Calculated properties

* gaseous Ru(acnac)2, acnac: 4-methylamino-3-penten-2-onato: PBE0-D3(BJ) E(S=0) − E(S=1) 34.1 kJ/mol
* gaseous MoI4: PW6B95-D3(BJ)//ωB97X-D3(BJ) (remark: the singlet is spin-contaminated, so the true gap may be twice this) ΔE(triplet → singlet) 30.6 kJ/mol
* gaseous TaHCp2: PBE0-D3(BJ)//ωB97X-D3(BJ) (remark: the singlet is spin-contaminated, so the true gap may be twice this; strong spin-orbit coupling is left out) ΔE(triplet → singlet) 22.8 kJ/mol
* gaseous Mo(SiHCl2)Cl3: PW6B95-D3(BJ)//ωB97X-D3(BJ) (remark: the singlet is spin-contaminated, so the true gap may be twice this) ΔE(triplet → singlet) 32.6 kJ/mol
* gaseous Ni(acac)Cl, acac: acetylacetonate: ωB97M-V//ωB97X-D3(BJ) (remark: the singlet is spin-contaminated, so the true gap may be twice this) ΔE(triplet → singlet) 40.6 kJ/mol
* gaseous IrF5: PW6B95-D3(BJ)//ωB97X-D3(BJ) (remark: the singlet is spin-contaminated, so the true gap may be twice this; a ground state's spin is unsure; strong spin-orbit coupling is left out) ΔE(triplet → singlet) 25.5 kJ/mol
* gaseous Mo(HCOO)(OH)Cl2: PBE0-D3(BJ)//ωB97X-D3(BJ) (remark: the singlet is spin-contaminated, so the true gap may be twice this) ΔE(triplet → singlet) 36.9 kJ/mol
* gaseous RhF5: r2SCAN-D4//ωB97X-D3(BJ) (remark: the singlet is spin-contaminated, so the true gap may be twice this) ΔE(triplet → singlet) 24.8 kJ/mol